(010) monoclinic Ga2 O7 Ti2 surface (space group P2₁/c, #14), 9.8 Å thick film / HSEsol (remark: doubtful: it includes the strain energy of another functional's geometry) / surface energy: 1.01 J/m²